DFT results

## V-doped 4H-SiC (P6₃mc, 1.3×10²¹ cm⁻³, 2.78% of Si sites substituted), neutral dopants periodically arranged on quasi-cubic sites (4 C neighbors, Cs symmetry), undoped lattice constants from r2SCAN, SOC omitted
r2SCAN results
remark: not checked against measurements; another form is close in energy, and other methods may prefer it
mean energy of the second-lowest minority-spin V d level in the conduction band (above the valence band edge): 4.49 eV
bottom of the second-lowest minority-spin V d level in the conduction band (above the valence band edge): 4.20 eV
top of the second-lowest minority-spin V d level in the conduction band (above the valence band edge): 4.77 eV
filling of the second-lowest minority-spin V d level in the conduction band: 0.0 %
share on V of the second-lowest minority-spin V d level in the conduction band: 31 %